Simulation summary

- NbVO4 (I-4m2), under biaxial strain of +1% in the (100) plane: PBEsol volume 12.1 Å³ per atom
- InAlPAs (R3m), +2% biaxial strain in the (0001) plane: PBEsol out-of-plane strain ε_⊥ for the (0001) orientation -1.116 %